Calculated properties

amorphous In-Ga-Zn oxide (In:Ga:Zn = 3:1:1), H atom (neighbours Zn at 1.72 Å (which has 4 O), In at 1.89 Å (4 O); nearest O at 2.49 and 2.52 Å) at interstitial H (charge 0; as H on metal; nearest metals Zn at 1.7 Å, In at 1.9 Å, In at 3.4 Å, In at 3.5 Å and Zn at 3.6 Å)
functional: HSE06 on r²SCAN geometries
remark: a learned potential made the glass; the structure isn't a minimum in HSE06; this form is never the stable one in HSE06
s-projected atomic spin population (PAW sphere): 0.129 electrons

baddeleyite-type hafnium dioxide, W_Hf, spin magnetic moments of 0 and 1 μB in charge states +2 and +1, respectively
functional: DD-r²SCAN
remark: the host also self-traps holes; such barriers missed their lab check, and real ones can be far lower
Eb,p (classical, CC diagram, q = +1 before capture): 1.48 eV
Marcus hole-capture barrier, q = +1: 1.22 eV

amorphous In-Ga-O with In:Ga = 1:5, O atom (bonded to 3 Ga; 3.26 Å from the defect) at an O vacancy (charge 0; the missing O was bonded to 1 In and 2 Ga; nearest metals In at 1.5 Å, Ga at 1.8 Å, Ga at 2.5 Å, Ga at 3.4 Å and Ga at 3.7 Å)
functional: LAK on r²SCAN geometries
remark: such values missed their lab check; a learned potential made the glass
¹⁷O quadrupole coupling constant (C_Q): 4.47 MHz

short-circuited SrRuO₃/PbTiO₃/SrRuO₃ (001) capacitor with a tetragonal P4mm film and RuO₂-terminated electrodes, ferroelectric thickness 21 cation layers, PbO terminal planes, cubic perovskite SrRuO₃ contacts strained to match the film, ideally abrupt interfaces, one domain
functional: spin-polarized r²SCAN+rVV10 on geometries relaxed without spin
remark: the same calculation in r2SCAN+rVV10 missed its lab check; carriers spilled into the film in r2SCAN+rVV10, so barriers and fields reflect a pinned band edge, not the interface; includes any change in the interface's bonding
ferroelectric modulation of the electron barrier height (polarisation away from minus towards the electrode): 1.37 eV

InGaZnO₄ (amorphous), Zn atom (bonded to 5 O; 3.73 Å from the defect) at an O vacancy (charge +2; the missing O was bonded to 1 In, 1 Ga and 2 Zn; nearest metals Ga at 2.0 Å, Zn at 2.1 Å, Zn at 2.2 Å, In at 2.4 Å and Ga at 3.5 Å)
functional: LAK on r²SCAN geometries
remark: such values missed their lab check; a learned potential made the glass
⁶⁷Zn quadrupolar coupling constant C_Q: -21.9 MHz

gaseous ZrF4(NMe3), name: tetrafluoro(trimethylamine)zirconium
functional: r²SCAN-D4//ωB97X-D3(BJ)
remark: not checked against measurements
ionisation energy (vertical): 10.20 eV
AIE (cation is a loosely bound fragment complex): 8.34 eV

TiN (titanium mononitride) (Fm3̄m, #225), Ni diffusing by the vacancy mechanism, replacing nitrogen, with a nitrogen-site vacancy as its partner
functional: r2SCAN meta-GGA
remark: this method missed its lab check
Ea for diffusion at constant cv: 2.79 eV

TiN(111), with a full layer of O in the places of the next N, and H on one O in three versus methylated amorphous SiO2 (a model of SiOCH), with 2.8 Si-CH3 and 1.4 OH per nm², initial uptake of bis(ethylcyclopentadienyl)ruthenium after the inhibitor acetic acid (100 Pa; a layer with a one-molecule gap in each cell wherever it stays, which leaves SiOCH with none), precursor at 10 Pa
functional: transition-state theory on rev-vdW-DF2//r²SCAN+rVV10 (no better than guessing on published processes)
remark: this method missed its lab check on sticking probabilities; first steps on ideal surfaces, not a film's selectivity; one patch of a glass that a learned potential made; the slab may have a lower form; this approach missed its lab check on selectivity; uptake on SiOCH may be too high; uptake on oxidised TiN is rough
log10(rate on oxidised TiN / rate on SiOCH) at 250 °C: 2.3
log10(rate on oxidised TiN / rate on SiOCH) at 350 °C: 1.3

tetragonal rutile stannic oxide, N_O, direction-averaged, q = -1, n_def = 1e20 cm⁻³, carrier-phonon scattering not included
functional: HSE06 (partly with r²SCAN force constants) + T-matrix and Boltzmann transport
remark: the same calculation in r2SCAN missed its lab check on dopants that give free carriers; the defect's scattering is probably a little low
300 K lattice thermal conductivity with phonon MFPs boundary-limited to 20 nm: 11.8 W/(m·K)
300 K lattice thermal conductivity with phonon MFPs boundary-limited to 100 nm: 22.6 W/(m·K)
300 K lattice thermal conductivity with phonon MFPs boundary-limited to 1000 nm: 36.0 W/(m·K)

bixbyite In2O3 (Ia-3), Mo on In's site, on the In site with 6 O neighbours at a mean 2.19 Å, net spin 1 μB at charge +2 and 2 μB at charge +1, in a metastable form at charge +2
functional: HISS
remark: the host also self-traps holes; such values missed their lab check
vertical photoluminescence energy for hole capture at charge +1: 1.39 eV
vertical valence-band-to-defect transition energy, initial charge +2: 3.47 eV

RuAl (Pm-3m), step along [011] on the Al-ended (100) surface, unreconstructed, one layer high, from the vicinal (3 -1 1) surface with terraces 6.3 Å wide, second lowest-energy edge termination in PBEsol at midway chemical potentials, whose least coordinated atom is Al with 4 neighbours, with 1 more Al atom per period than the crystal and its terraces would have
functional: GGA-PBEsol
reduction in step energy per period due to relaxation: -91 meV
number of extra broken bonds per step period relative to the terraces (3.09 Å cutoff): 12
translational period parallel to the ledge: 4.21 angstrom
step height h: 2.98 angstrom

zincblende aluminium phosphide, Taᵢ
functional: r²SCAN with HSE06 band edges
remark: a lower state may be missing; such peaks were too low in GaN
peak emission energy Eem for hole capture at charge +1 (if radiative): 1.13 eV

[MoO₂(C₂O₄)(H₂O)₂] (solvent: water), distorted octahedral, singlet, ligand bound by 2 carboxyl O; ligand, in any protonation state: oxalate
functional: B3LYP-D4/C-PCM with no outer waters
length of the shortest bond between Mo and a carboxyl O of the ligand: 1.998 angstrom
d_max(Mo–O_carboxyl): 2.127 angstrom
shortest bond length from Mo to oxo: 1.687 Å
longest bond length from Mo to oxo: 1.698 Å
min. Mo–water bond length: 2.129 angstrom
longest Mo–water bond distance: 2.296 angstrom

pre-reaction complex of the gas-phase protolysis Ga(C₂H₅)₃ + HCOOH → Ga(C₂H₅)₂(HCOO) + C₂H₆, multiplicity: singlet
functional: r²SCAN-D4//ωB97X-D3(BJ)
remark: not checked against measurements
enthalpy relative to the separated reactants at 298 K: -55.7 kJ/mol

rutile-phase TiO₂ doped substitutionally with 1 Y in place of Ti and interstitially with 1 H per 8 formula units, stress-free P1 structure, lowest-energy arrangement identified
functional: GGA-PBEsol
remark: not checked against measurements
lowest zone-center optical phonon frequency of the 25-atom cell without LO-TO splitting: 51 cm^-1
Gamma-point frequency of the top optical branch (25-atom cell, nonanalytic term omitted): 3300 cm^-1

FeF₂(CO)₄ → FeF(CO)₄ + F (gas phase)
functional: ωB97M-V//ωB97X-D3(BJ)
remark: not checked against measurements; the double hybrid and the other functionals disagree; a ground state's spin is unsure
bond dissociation energy at 0 K: 3.51 eV